Computed values

DFT-PBE run on MoC in P63mc finished: density of states N(E) averaged over approximately E_F ± 0.2 eV = 0.414 states/eV per atom
DFT-PBEsol run on ordered Hf0.5Zr0.5Si0.75Ge0.25 in Pm, +2.4% biaxial strain in the (001) plane finished: density of states N(E) averaged over approximately E_F ± 0.2 eV = 0.276 states/eV per atom, E_strain = 15.76 meV per atom, average in-plane normal stress (+ tensile, − compressive) = 6.045 GPa
DFT-PBE run on SrLuAl4Ge4 in P2/m, +0.8% biaxial strain in the (001) plane finished: density of states N(E) averaged over approximately E_F ± 0.2 eV = 0.222 states/eV per atom, average in-plane normal stress (+ tensile, − compressive) = 0.925 GPa
AM05 run on WTi2VSi4 in Pmm2, -2.25% biaxial strain in the (001) plane finished: density of states N(E) averaged over approximately E_F ± 0.2 eV = 0.595 states/eV per atom
DFT (LDA) run on BaPbH4 in P-6m2, on the lattice of SrPbH4 finished: density of states N(E) averaged over approximately E_F ± 0.2 eV = 0.052 states/eV per atom
DFT-PBEsol run on ZrTaC2 in R-3m finished: density of states N(E) averaged over approximately E_F ± 0.2 eV = 0.284 states/eV per atom, mean Fermi velocity ⟨v_F⟩ = 7.256 10⁵ m/s, direction-averaged Drude plasma frequency = 6.079 eV, basal-plane Drude plasma energy ħω_p = 5.920 eV, c-axis unscreened plasma energy = 6.385 eV, product of resistivity and electron mean free path, averaged over directions = 10.27 10⁻¹⁶ Ω m²
RPBE run on ordered Hf0.5Ti1.5N in Amm2 finished: density of states N(E) averaged over approximately E_F ± 0.2 eV = 0.503 states/eV per atom
SCAN run on Ta4VN5 in P-6m2, +0.8% biaxial strain in the (0001) plane finished: density of states N(E) averaged over approximately E_F ± 0.2 eV = 0.055 states/eV per atom, E_strain = 2.985 meV per atom, average in-plane normal stress (+ tensile, − compressive) = 6.247 GPa
rev-vdW-DF2 run on NbWSe2Te2 in P3m1, -1.5% biaxial strain in the (0001) plane finished: density of states N(E) averaged over approximately E_F ± 0.2 eV = 0.612 states/eV per atom, E_strain = 6.295 meV per atom, average in-plane normal stress (+ tensile, − compressive) = -2.691 GPa
DFT-PBE run on TiSn in P-3m1 finished: density of states N(E) averaged over approximately E_F ± 0.2 eV = 0.953 states/eV per atom, mean Fermi velocity ⟨v_F⟩ = 2.553 10⁵ m/s, spin polarisation of the electronic states near the Fermi level = -29.13 %, maximum local spin moment = 0.807 μB
DFT-PBEsol run on IrPtNi2Si4 in Pm finished: density of states N(E) averaged over approximately E_F ± 0.2 eV = 0.240 states/eV per atom
DFT-PBEsol run on ZrNbC2 in R-3m finished: density of states N(E) averaged over approximately E_F ± 0.2 eV = 0.314 states/eV per atom, mean Fermi velocity ⟨v_F⟩ = 6.334 10⁵ m/s, direction-averaged Drude plasma frequency = 5.566 eV, basal-plane Drude plasma energy ħω_p = 5.407 eV, c-axis unscreened plasma energy = 5.871 eV, product of resistivity and electron mean free path, averaged over directions = 10.81 10⁻¹⁶ Ω m²